Pd in Fm-3m, neutral H interstitial, 27-atom cell
functional: AM05
remark: doubtful: the average over energy may be far from the value at the Fermi level itself, and can even change the other way
density of states within about 0.4 eV of the Fermi energy: 1.481 states/eV per atom

Ti4CN3 in Cmmm, neutral Ti vacancy (next to 1 C and 5 N), 32-atom cell
functional: DFT (PBEsol)
density of states within about 0.4 eV of the Fermi energy: 0.306 states/eV per atom

TaNbS2Se2, 2D slab
functional: DFT (PBEsol)
remark: doubtful
density of states within about 0.4 eV of the Fermi energy: 0.641 states/eV per atom

SnNi2Nb8Si in P422
functional: DFT (PBEsol)
density of states within about 0.4 eV of the Fermi energy: 0.861 states/eV per atom
excess enthalpy over a mechanical mixture of P4/mcc Nb4NiSi and P4/mcc Nb4NiSn: 24.43 meV per atom

MoZrTe4 in P-6m2, bromine incorporated on the tellurium sublattice (next to 3 Mo), dopant: Br, 25%
functional: r2SCAN+SOC
remark: doubtful
density of states within about 0.4 eV of the Fermi energy: 0.797 states/eV per atom

Al6ZrHf in Cmcm
functional: DFT (PBEsol)
remark: doubtful: it relaxed to a cell whose proportions differ from the given one's by over 8%
density of states within about 0.4 eV of the Fermi energy: 0.293 states/eV per atom
excess enthalpy over a mechanical mixture of Fmmm ZrAl3 and Fmmm HfAl3: -0.005 meV per atom

ThNa in Cmmm
functional: r2SCAN+SOC
density of states within about 0.4 eV of the Fermi energy: 0.991 states/eV per atom

hexagonal silver oxide, lead incorporated on the silver sublattice, 1-in-18 replacement
functional: DFT-LDA
density of states within about 0.4 eV of the Fermi energy: 0.484 states/eV per atom

Al2NbTi3C2 in P3m1, neutral titanium vacancy (site 2 of 3), 32-site supercell
functional: DFT (PBEsol)
density of states within about 0.4 eV of the Fermi energy: 0.540 states/eV per atom

TiNb2MoSi8 in C222, Bi substituting for Si (next to 1 Mo, 2 Nb, 9 Si and 2 Ti), 12.5% Bi
functional: SCAN
density of states within about 0.4 eV of the Fermi energy: 0.350 states/eV per atom

Ru3LaSi2 in P6/mmm, gallium incorporated on the silicon sublattice, dopant: Ga, 25%
functional: r2SCAN meta-GGA
density of states within about 0.4 eV of the Fermi energy: 0.841 states/eV per atom

Nb4S5Se3 in P3m1
functional: PBE+D3(BJ)
remark: doubtful: the average over energy may be far from the value at the Fermi level itself, and can even change the other way
density of states within about 0.4 eV of the Fermi energy: 0.696 states/eV per atom